Formula & Case & Theory & Remark & Result \\
\hline
the aqueous cleavage of the In-P bond of In(OH)2(H2O)-PH2 (a cluster model of InP) by water & 3 further explicit waters, in pure water, hydrolysis & r2SCAN-D4/SMD//B3LYP-D4 & this method missed its lab check; no saddle was found, so a constrained structure stands in for it; includes the metal's uptake of water; the metal may hold too few waters & G$_{rel}$(TS2) at 25 °C (In–P bond rupture, isolated reactants = 0) 98.4 kJ/mol \\
the aqueous oxidation of the Si-H bond of Si(SiH3)3-H (a cluster model of silicon) by HO2⁻ & 3 further explicit waters, etchant at 1 mol/L, multistep oxidation & ωB97M-V/C-PCM//B3LYP-D4 & this method missed its lab check; probably too high, as this functional overestimates saddles with a long O-O bond & relative Gibbs energy of TS2 at 25 °C (forming H-O, breaking Si-H and O-O, transferring H, separated reactants = 0) 84.9 kJ/mol \\
cleavage of the Ge–Ge bond in the Ge cluster model Ge(GeH$_{3}$)F$_{2}$-GeH$_{3}$ by aqueous HF$_{2}$⁻ & explicit solvation by 3 further H2O, 1 mol dm⁻³ etchant, by an associative mechanism & ωB97M-V/C-PCM//B3LYP-D4 & this method missed its lab check; the vibrations don't confirm a saddle & Gibbs energy of the second transition state relative to the separated reactants (Ge-F forms, Ge-Ge breaks and H transfer, 25 °C) 121.9 kJ/mol \\
the aqueous cleavage of the Hf-O bond of Hf(OH)3-OHf(OH)3 (a cluster model of HfO2) by H2SO4 & 3 further explicit waters, etchant at 1 mol/L, its parts already together, a path on which the metal first binds the new group & r2SCAN-D4/SMD//B3LYP-D4 & this method missed its lab check; in ωB97M-V/SMD it lies below a neighboring minimum, so is no barrier from that side; includes the metal's uptake of water; the metal may hold too few waters; forms with a further bridge, which can be much lower, were left out & relative Gibbs energy of TS2 (hydrogen transfer, 25 °C, separated reactants as zero) -134.7 kJ/mol \\
H$_{3}$PO$_{4}$-assisted hydrolysis of the Si–N bond of Si(OH)$_{2}$-NH in the Si(OH)$_{2}$NH(SiH$_{2}$NH)$_{2}$ ring (a silicon nitride cluster model) in aqueous solution & explicit solvation by 3 further H2O, 1 mol dm⁻³ etchant, by an associative mechanism & ωB97M-V/C-PCM//B3LYP-D4 & this method missed its lab check; in ωB97M-V/SMD it lies below a neighboring minimum, so is no barrier from that side & relative Gibbs energy of TS2 (hydrogen transfer, 25 °C, separated reactants as zero) 19.6 kJ/mol \\
aqueous reaction Si(NH$_{2}$)$_{2}$(OH)-NHSiH$_{3}$ + HF + H$_{3}$O⁺ (Si–N cleavage, silicon nitride cluster model) & 3 extra explicit H2O, [preassociated etchant] = 1 M, associative mechanism & ωB97M-V/SMD//B3LYP-D4 & this method missed its lab check; in ωB97M-V/SMD it lies below a neighboring minimum, so is no barrier from that side & TS2 free energy vs. free reactants (2 H transfers, 25 °C) -57.7 kJ/mol \\
the aqueous cleavage of the Si-Ge bond of Si(OSiH3)(GeH3)2-GeH3 (a cluster model of SiGe under its native oxide) by HF2⁻ & 3 further explicit waters, etchant at 1 mol/L, associative path & LC-ωPBE-D3(BJ)/SMD//B3LYP-D4 & this method missed its lab check; no saddle was found, so a constrained structure stands in for it & G$_{rel}$(TS2) at 25 °C (Si–Ge bond rupture, isolated reactants = 0) 85.5 kJ/mol \\
the aqueous cleavage of the Si-N bond of Si(OSiH3)(NH2)2-NHSiH3 (a cluster model of silicon oxynitride) by HF2⁻ & 3 further explicit waters, etchant at 1 mol/L, associative path & PBE0-D3(BJ)/SMD//B3LYP-D4 & this method missed its lab check; in ωB97M-V/SMD it lies below a neighboring minimum, so is no barrier from that side & relative Gibbs energy of TS2 (hydrogen transfer, 25 °C, separated reactants as zero) 42.4 kJ/mol; ΔG(TS3, H transfer) vs. separated reactants at 25 °C 44.6 kJ/mol \\
aqueous cleavage of the Si-O bond of Si(OH)2-O in the ring Si(OH)2O(Si(OH)2O) (a cluster model of strained SiO2) by water & associative pathway in pure water, 3 extra explicit H2O & ωB97M-V/C-PCM//B3LYP-D4 & this method missed its lab check; in ωB97M-V/SMD it lies below a neighboring minimum, so is no barrier from that side & relative Gibbs energy of TS2 (hydrogen transfer, 25 °C, separated reactants as zero) 13.3 kJ/mol; Gibbs free energy change from the isolated reactants to the third transition state (coupled Si-O cleavage and H transfer) at 25 °C 13.4 kJ/mol \\
rupture of the Ge–H bond in Ge(GeH$_{3}$)F$_{2}$-H (a cluster representing germanium) on reaction with HF$_{2}$⁻ in aqueous medium & explicit solvation by 3 further H2O, 1 mol dm⁻³ etchant, by an associative mechanism & r2SCAN-D4/SMD//B3LYP-D4 & this method missed its lab check; in ωB97M-V/SMD it lies below a neighboring minimum, so is no barrier from that side & TS2 free energy at 25 °C referenced to infinitely separated reactants (Ge-F bond forming, 2 H transfers) 42.7 kJ/mol \\
oxidative attack of H$_{2}$O$_{2}$ on the Si–Si bond of SiF$_{3}$–SiH$_{3}$ (a cluster representing silicon) in water & 3 more waters included explicitly, 1 mol dm⁻³ etchant, oxidation proceeds stepwise & r2SCAN-D4/SMD//B3LYP-D4 & this method missed its lab check; in ωB97M-V/SMD it lies below a neighboring minimum, so is no barrier from that side & relative Gibbs energy of TS2 (hydrogen transfer, 25 °C, separated reactants as zero) 17.3 kJ/mol \\
aqueous reaction Si(NH$_{2}$)$_{3}$-NHSiF$_{3}$ + HF + H$_{3}$O⁺ (Si–N cleavage, silicon nitride cluster model) & 3 extra explicit H2O, [preassociated etchant] = 1 M, associative mechanism & ωB97M-V/C-PCM//B3LYP-D4 & this method missed its lab check; in ωB97M-V/SMD it lies below a neighboring minimum, so is no barrier from that side & TS2 free energy vs. free reactants (2 H transfers, 25 °C) -34.2 kJ/mol \\
oxidative reaction between the HO$_{2}$⁻ ion and the Si–H bond of Si(GeH$_{3}$)(SiH$_{3}$)$_{2}$–H (model cluster for SiGe) in aqueous medium & 3 more waters included explicitly, 1 mol dm⁻³ etchant, oxidation proceeds stepwise & ωB97M-V/SMD//B3LYP-D4 & this method missed its lab check; probably too high, as this functional overestimates saddles with a long O-O bond & Gibbs free energy change from the free reactants to the second transition state (H–O bond forms as the Si–H and O–O bonds break) at 25 °C 94.2 kJ/mol \\
the aqueous cleavage of the Ga-P bond of Ga(OH)2(H2O)-PH2 (a cluster model of GaP) by water & 3 further explicit waters, in pure water, hydrolysis & ωB97M-V/C-PCM//B3LYP-D4 & this method missed its lab check; in ωB97M-V/SMD it lies below a neighboring minimum, so is no barrier from that side; includes the metal's uptake of water; the metal may hold too few waters & G$_{rel}$(TS2) at 25 °C (Ga–P bond rupture, isolated reactants = 0) -1.5 kJ/mol \\
the aqueous cleavage of the Ge-H bond of Ge(GeH3)2(OH)-H (a cluster model of germanium) by OH⁻ & 3 further explicit waters, etchant at 1 mol/L, associative path & ωB97M-V/SMD//B3LYP-D4 & this method missed its lab check; no saddle was found, so a constrained structure stands in for it & G$_{rel}$(TS2) at 25 °C (Ge–H bond rupture, isolated reactants = 0) 98.5 kJ/mol \\
aqueous-phase silicon–nitrogen bond hydrolysis assisted by H$_{3}$PO$_{4}$ in silicon nitride modeled as the Si(OH)$_{3}$-NH$_{2}$ cluster & explicit solvation by 3 further H2O, 1 mol dm⁻³ etchant, by an associative mechanism & ωB97M-V/SMD//B3LYP-D4 & this method missed its lab check; in ωB97M-V/SMD it lies below a neighboring minimum, so is no barrier from that side & relative Gibbs energy of TS2 (hydrogen transfer, 25 °C, separated reactants as zero) -5.4 kJ/mol \\